Formula & Space group & Case & Functional & Remark & Result \\
\hline
InAl3As4 & P-43m & Zr on Al's site, an ordered alloy, in the growth that favours it most, with chemical potentials relative to the elements of -1.89 eV for Zr and -0.47 eV for Al & r²SCAN with HSE06 band edges & not checked against measurements & formation energy with Fermi level at valence band top (charge +1) 0.96 eV; formation energy with Fermi level at valence band top (charge -1) 4.51 eV; formation energy with Fermi level at valence band top (charge -2) 7.09 eV; formation energy with Fermi level in mid gap 2.04 eV \\
Aurivillius-phase Bi$_{2}$O$_{9}$SrTa$_{2}$ & Cmc2$_{1}$ & Ar$_{\mathrm{i}}$, with the pure elements as reservoirs & HSE & a lower state may be missing; the guest may have taken a host atom's site; not checked against measurements & formation energy with Fermi level at valence band top (charge +2) 0.54 eV \\
ordered Hf$_{0.5}$Zr$_{0.5}$O$_{2}$ & P$\bar{1}$ & C$_{\mathrm{O}}$, an ordered alloy, on the 2i site with 1 Hf + 2 Zr + 1 O neighbours at a mean 2.20 Å, with the pure elements as reservoirs & HSE & not checked against measurements & formation energy with Fermi level at valence band top (charge +3) 0.02 eV \\